Task: estimate the GFN1-xTB (tight binding) result for Ti$_{3}$CoS$_{6}$ [R-3, #148] (remark: doubtful: it relaxed to a cell whose proportions differ from the given one's by over 8%).
Answer: density of states within about 0.4 eV of the Fermi level 1.800 states/eV per atom

Task: estimate the SevenNet-l3i5 (machine-learned potential) result for As$_{Se}^{0}$ in Sc$_{2}$AsSe [P4/mmm, #123] (32-atom simulation cell, with respect to the elemental phases).
Answer: defect formation energy 0.65 eV

Task: estimate the MACE-MPA-0 (machine-learned potential) result for Zr3In [P63/mmc].
Answer: energy of formation -0.24 eV/atom

Task: estimate the DFT (LDA) result for the (11-20) surface of InGaTe [P3m1] (10.4 Å film).
Answer: density of states within about 0.2 eV of the Fermi level 0.294 states/eV per atom

Q: What does DFT-HSE06 give for a neutral N vacancy in Na3N [Pm-3m] (32-atom cell)?
A: The density of states within about 0.4 eV of the Fermi level is 0.140 states/eV per atom.

Q: What does MS0 give for Br$_{S}$ in Ti$_{2}$InS [R-3m, #166] (with 14.3% bromine)?
A: The density of states within about 0.4 eV of the Fermi level is 0.823 states/eV per atom.

Q: What does DFT-PBEsol give for the Hf$_{2}$CrIn (110) surface [P4/mmm, #123] (4.6 Å thick film) (remark: doubtful: the cells may be in different spin or electronic states, so their differences needn't come from the stated change)?
A: The work function is 4.20 eV.

Task: estimate the DFT (LDA) result for the (110) surface of NiSn6Bi [C2/m] (10.3 Å film).
Answer: work function 4.45 eV

Task: estimate the N12-SX result for the Na$_{3}$LiWO$_{5}$ (010) surface [P-1, #2] (11.4 Å thick film).
Answer: calculated smallest direct gap 4.229 eV

Task: estimate the optB88-vdW result for Ta$_{9}$AsTe$_{17}$ [Cm, #8].
Answer: density of states within about 0.4 eV of the Fermi level 0.409 states/eV per atom

Task: estimate the DFT-r2SCAN result for InAl$_{3}$PAs$_{3}$ [R3m, #160].
Answer: volume 23.6 Å³/atom

Q: What does rev-vdW-DF2 give for Ag$_{8}$Al$_{3}$ [C2/m, #12]?
A: The density of states within about 0.4 eV of the Fermi level is 0.272 states/eV per atom.

Q: What does DFT-r2SCAN give for Bi$_{Ca}$ in CaMg$_{3}$O$_{4}$ [Cmmm, #65] (sublattice concentration 1/6)?
A: The calculated widest gap near the Fermi level is 2.845 eV and the calculated gap between filled and empty levels is 0.929 eV.

Task: estimate the DFT-r2SCAN result for the VGe (001) surface [P2$_{1}$3, #198] (7.2 Å thick film).
Answer: surface energy 1.67 J/m2

Q: What does DFT-r2SCAN give for the GeSiO$_{4}$ (001) surface [P-42$_{1}$m, #113] (11.2 Å thick film)?
A: The surface energy is 2.76 J/m2.

Task: estimate the DFT-HSE06 result for V$_{S}^{0}$ in Ge$_{2}$STe [Cc, #9] (32-atom simulation cell, with respect to the elemental phases) (remark: doubtful: it includes the strain energy of another functional's geometry).
Answer: defect formation energy 1.64 eV

Task: estimate the DFT-r2SCAN result for a neutral La vacancy (site 2 of 3) in La3YO6 [P-6m2] (30-atom cell).
Answer: net spin moment of the cell 2.926 μB and largest spin moment on one atom 0.290 μB

Q: What does DFT-HSE06 give for Sc$_{2}$HfIn$_{3}$ [P4/mmm, #123]?
A: The calculated band gap is 0.00 eV.

Task: estimate the DFT-HSE06 result for the ZrRuSb (110) surface [F-43m, #216] (19.9 Å thick film).
Answer: calculated band gap 0.00 eV

Task: estimate the DFT (LDA) result for the (10-10) surface of Sc3FeGa3Sn2 [P-62m] (18.0 Å film).
Answer: density of states within about 0.2 eV of the Fermi level 0.475 states/eV per atom

Task: estimate the r2SCAN+SOC result for the HfFeP (100) surface [Pnma, #62] (15.5 Å thick film) (remark: doubtful: it includes the strain energy of another functional's geometry).
Answer: surface energy 2.52 J/m2

Q: What does OFR2 give for the (110) surface of HfTi4C5 [I4/mmm] (8.7 Å film)?
A: The density of states within about 0.2 eV of the Fermi level is 0.165 states/eV per atom.

Task: estimate the DFT-r2SCAN result for Mg$_{2}$Rh$_{5}$NiB$_{2}$ [P4/mbm, #127].
Answer: density of states within about 0.4 eV of the Fermi level 0.480 states/eV per atom, spin polarisation near the Fermi level -22.29 % and largest spin moment on one atom 0.983 μB

Q: What does DFT-HSE06 give for As$_{P}^{0}$ in AsP$_{3}$ [R3, #146] (36-atom host supercell, As-rich regime) (remark: doubtful: it includes the strain energy of another functional's geometry)?
A: The defect formation energy is 0.09 eV.